Computed values

Crystal & Symmetry & Case & Method & Remark & Electronic density of states near the Fermi level (within about 0.4 eV) [states/eV per atom] \\
\hline
GeCSi6 & R3 & - & r²SCAN & - & 0.113 \\
TaNbP$_{2}$ & #25 & sulfur-for-phosphorus substitution (next to 2 Nb and 4 Ta), 6.25% S-doped & GGA-PBEsol & doubtful: the average over energy may be far from the value at the Fermi level itself, and can even change the other way & 0.200 \\
6R-CaSi$_{2}$ & #166 & aluminum-for-silicon substitution (site 1 of 2), 25% Al-doped & GGA-PBEsol & - & 0.301 \\
Mg$_{2}$CuZnO$_{4}$ & #47 & - & GGA-PBEsol & - & 0.323 \\
CrMoCN & #187 & neutral carbon-on-nitrogen antisite defect, 32-site supercell & r²SCAN & - & 0.367 \\
CoNi3Si8 & Cmmm & - & GGA-PBEsol & - & 0.203 \\
Zr$_{2}$SnPbH$_{6}$ & #38 & - & GGA-PBE & - & 0.207 \\
Ca$_{3}$Al$_{2}$Ge$_{2}$ & #71 & - & GGA-PBE & - & 0.320 \\